Simulation summary

Calculations on a substitutional Co impurity at the Sc site in AlSc in Pm-3m, cubic (rich limits from the elemental reference phases or the onset of spontaneous vacancy formation, neglecting secondary compound phases) with RPBE on r2SCAN geometries (remark: not checked against measurements; may not be converged with the cell's size) yield a heat of solution of bulk cobalt at the Sc-rich limit of 0.74 eV and a heat of solution of bulk cobalt at the Al-rich limit of -0.13 eV. Calculations on the reaction SiH2I2* → SiHI2* + H* on Si-terminated NbSi2(10-12) precovered with 3.9 N(CH3)2 per nm² (1.53 nm² cell) with harmonic transition-state theory on optB88-vdW//rev-vdW-DF2 (remark: the same calculation in rev-vdW-DF2 missed its lab check on clean surfaces' barriers; the surface itself rearranges; the layer rearranges into a higher form than its reference, and a lower one may exist; any barrier to entering the layer is left out; only an estimate, as no saddle converged) yield a log10 of the reactive sticking coefficient at 300 °C, neglecting site blocking by the layer of -6.3. With r2SCAN+rVV10, we obtain for a slab model of the monoclinic Hf0.5Zr0.5O2 (-111) surface (P21/c, free-standing, 6 cation layers) (cations ordered in alternating Hf and Zr planes, 2 H2O per surface, in-plane cell area 44 Å²) (remark: this method missed its lab check) a surface energy γ (mean of both faces, relative to the crystal and free H2O at 0 K) of 0.3 J/m2 and an energy of adsorption on the initially bare film, per H2O (negative when energetically favoured) of -1.499 eV. Calculations on a single Nb adatom on Cu(100) with transition-state theory on PBEsol with r2SCAN+rVV10's prefactor (remark: the same calculation in r2SCAN+rVV10 missed its lab check on barriers; the prefactor is assumed, and may be tenfold off) yield an exchange rate per path with a surface atom at 25 °C of 180 s⁻¹, an exchange rate per path with a surface atom at 100 °C of 21000 s⁻¹, an exchange rate per path with a surface atom at 250 °C of 4.5e+06 s⁻¹ and an exchange rate per path with a surface atom at 400 °C of 8.9e+07 s⁻¹. Calculations on an O atom (bonded to 4 Zn; 3.52 Å from the defect) at an O vacancy (charge +2; the missing O was bonded to 1 In and 3 Zn; nearest metals Zn at 1.9 Å, Zn at 2.3 Å, Zn at 2.4 Å, In at 2.5 Å and In at 3.3 Å) in amorphous In-Zn oxide (In:Zn = 2:1) with LAK on r2SCAN geometries (remark: such values missed their lab check; a learned potential made the glass) yield a ¹⁷O quadrupole coupling C_Q (eQV_zz/h) of 2.56 MHz. Calculations on an ordered monolayer of the phosphonic acid C6H6F9O3P (R-PO(OH)2 → RPO3H* + ½ H2, R = 1H,1H,2H,2H-perfluorohexyl) on bare Al(111) surface (Γ = 2.9 molecules nm⁻², 1/cell) with optB88-vdW on rev-vdW-DF2 geometries (remark: this kind of calculation missed its lab check; such changes were mostly too negative; noisy by about 0.05 eV; a thicker slab binds a little more weakly) yield a work function difference (coated minus uncoated) of -0.36 eV. Calculations on a recoil event initiated on the fluorine sublattice of AlF3 (176-atom α-AlF3 supercell at 0 K, knock-on atom bonded to 2 Al, direction [0.76 0.24 -1 0.91], angle to nearest bond 28°, miss distance 0.7 Å at the F atom 5.0 Å ahead) with r2SCAN molecular dynamics yield a max. KE of any other atom (E_PKA = 35.7 eV) of 9.1 eV, a max. KE of any other atom (E_PKA = 42.8 eV) of 11.9 eV, a max. KE of any other atom (E_PKA = 46.9 eV) of 13.3 eV and a max. KE of any other atom (E_PKA = 51.4 eV) of 15.0 eV. Calculations on the Zn-Zn pair (Zn_Al–Zn_Al) in 2H-AlN (charge 0, spin 1, about Cs symmetry, nucleus: N with 3 Al at 1.85 to 1.89 Å and 1 Zn at 1.97 Å, 3.24 Å from the atom with the most spin, mean of 2 alike) with HSE06 hybrid DFT (remark: sensitive to the k-mesh) yield an atomic p spin population ρp (PAW sphere) of 0.043 electrons. Calculations on HBr on OH/H-terminated GaN(10-10), one OH per top Ga and one H per top N (intact molecule, surface coverage 1.01 nm^-2) with r2SCAN+rVV10 (remark: not checked against measurements; at best metastable, as a reacted form is lower in r2SCAN+rVV10) yield an E_ads (negative for stable adsorption) of -0.32 eV. With DD-PBE0, we obtain for interstitial chlorine in amorphous indium gallium zinc oxide (In:Ga:Zn = 1:3:6) (site-averaged) (remark: a learned potential made the glass; not checked against measurements; a lower hop is often missed; one hop doesn't show how mobile it is) a lowest single-hop migration barrier of Cl, charge -1 of 1.37 eV. Calculations on cleavage of hydrogen from surface-bound CH3CHCH3, with CH3CCH3 and H both staying adsorbed, on NiAl(100) terminated by aluminum with optB88-vdW//rev-vdW-DF2 (remark: the same calculation in rev-vdW-DF2 missed its lab check) yield a transition-state energy relative to the adsorbed reactant of 1.20 eV. With harmonic transition-state theory on optB88-vdW//rev-vdW-DF2, we obtain for the elementary step *SiClI2 → *SiClI + *I on tetragonal-phase MoSi2(110) with mixed Mo/Si termination (remark: the same calculation in rev-vdW-DF2 missed its lab check on barriers; further bonds break past the saddle) a log10 kb (s⁻¹ per site, unit coverages) at 300 °C of 10.4. Calculations on an excess Ca atom in non-crystalline Al3O3N (electron chemical potential at midgap) with r2SCAN meta-GGA (remark: not checked against measurements; a learned potential made the glass) yield a most stable charge state of 2 e. Calculations on an O atom (neighbours Ga at 1.91 Å (which has 4 O), In at 2.15 Å (4 O), In at 2.23 Å (6 O), In at 2.30 Å (5 O); 2.61 Å from the defect) at an O vacancy with one H 2.6 Å away (charge -1; as H on metal; the missing O was bonded to 3 In and 1 Ga; the metals nearest to the vacant site are In at 1.7 Å, Ga at 2.2 Å, In at 2.2 Å, Ga at 2.5 Å and Ga at 3.5 Å) in amorphous In-Ga-O with In:Ga = 2:1 with HSE06 ΔSCF on r2SCAN geometries (remark: not checked against measurements; a learned potential made the glass; metals trap two of the electrons, and in HSE06 such forms are almost never as stable as charge +1; without the cell's charged background, about 0.2 eV higher per unit of positive charge) yield an O 1s core-level shift (CLS) from the mean O binding energy in the pristine film of 0.19 eV. With DFT (PBEsol), we obtain for polar orthorhombic (Pca21) HfO2 with Ba on 3.12% of the cation sites and Nb on 6.25% of the cation sites (stress-free, one quasi-random Hf29Nb2BaO64 cell, uniform polarization reversal through the tetragonal structure) (remark: the same calculation in r2SCAN+rVV10 missed its lab check; real films switch at far lower fields) an intrinsic coercive field from max. dE/dP along the path, forward switching of 13.9 MV/cm and an intrinsic coercive field for backward switching, from the steepest slope of the energy path of 13.5 MV/cm. Calculations on a Zn atom (neighbours O at 1.94, 1.95 and 1.98 Å; nearest metal Ga at 3.01 Å; 1.77 Å from the defect) at an O vacancy (charge +1; the missing O was bonded to 2 Ga and 1 Zn; nearest metals Ga at 1.6 Å, Zn at 1.8 Å, Ga at 3.1 Å, Zn at 3.3 Å and Ga at 3.5 Å) in amorphous Ga-Zn-O with Ga:Zn = 2:1 with HSE06 on r2SCAN geometries (remark: not checked against measurements; a learned potential made the glass; the isotropic part lacks core polarization; this form is never the stable one in HSE06) yield a ⁶⁷Zn isotropic hf coupling of 183 MHz, a smallest-magnitude principal component of the zinc-67 hyperfine interaction of 175 MHz, a ⁶⁷Zn hyperfine coupling Ayy (intermediate-magnitude principal value) of 177 MHz and a ⁶⁷Zn hyperfine principal value (largest in magnitude) of 195 MHz.